{"compound": "hexagonal Y₄IrSi₇", "space_group": "P6̄m2, hexagonal", "system": "middle impurity pair", "method": "HSE03", "remark": "doubtful: it includes the strain energy of another functional's geometry", "pairwise interaction energy ΔE_int (positive = repulsive) [eV]": 0.942}
{"compound": "LaRh6Ge3As", "space_group": "P-6m2", "system": "Ga substituting for Ge, 1 in 9", "method": "r²SCAN", "DOS near EF (about ±0.4 eV) [states/eV per atom]": 0.379}
{"compound": "Y2IrNi", "space_group": "Amm2", "system": "(010) surface, 11.6 Å film", "method": "PBEsol", "DOS near EF (about ±0.2 eV) [states/eV per atom]": 0.744}
{"compound": "monoclinic Mg₂Cd₂SeTe₃", "space_group": "Pm, monoclinic", "method": "PBEsol", "hole conductivity effective mass (directional harmonic mean) [m0]": 0.372, "G_VRH [GPa]": 12.80, "VRH Young's modulus [GPa]": 34.77, "Hill-averaged Poisson ratio": 0.359, "longitudinal sound speed in the polycrystalline material [km s⁻¹]": 3.482, "polycrystalline transverse sound velocity [km s⁻¹]": 1.635}